{"compound": "OH-terminated amorphous SiO2 (4.1 OH nm⁻²)", "system": "gain peak (mostly the antisymmetric C-H stretch of CH3 bonded to O) in the infrared difference spectrum (after less before, reacting groups only, field normal to the surface, 20 cm-1 line width) of the step O-H* + Si(nPr)(OMe)3 → O-Si(OMe)3* + C3H8, 1.5 nm² cell", "method": "r2SCAN+rVV10", "remark": "not checked against measurements; one small patch, and a learned potential made the glass; the product may have lower forms", "per-cell gain in infrared absorption intensity, given as that of one equally tall line [km/mol]": 22}
{"compound": "Ge(111), with one H on each top Ge atom", "system": "gain peak (mostly the antisymmetric deformation of CH3 bonded to Si) in the infrared difference spectrum (after less before, reacting groups only, field normal to the surface, 20 cm-1 line width) of the step Ge-H* + SiMe3(NMe2) → Ge-SiMe3* + HNMe2, 1.2 nm² cell", "method": "r2SCAN+rVV10", "remark": "not checked against measurements; the product may have lower forms", "per-cell gain in infrared absorption intensity, given as that of one equally tall line [km/mol]": 3.6}